formula; space group; measured; method; result
orthorhombic TiK2O3; No. 63; density 3.1 g/cm³; r²SCAN; "ρ_calc 3.04 g/cm3; cohesive energy (E_coh) 5.14 eV per atom"
tetragonal ZnPt6Ti (001) surface; No. 123; -; r²SCAN; E_surf 1.94 J m⁻²
monoclinic V2Mg15O18; No. 12; -; r2SCAN+U; "elastic shear modulus 127 GPa; modulus of elasticity in tension 303 GPa"
rhombohedral Pt4YK; No. 166; -; r²SCAN; "ρ_calc 13.05 g/cm3; energy relative to competing phases -1 meV atom⁻¹; cohesive energy (E_coh) 5.39 eV per atom; electronic DOS g(EF) 0.59 per eV per atom"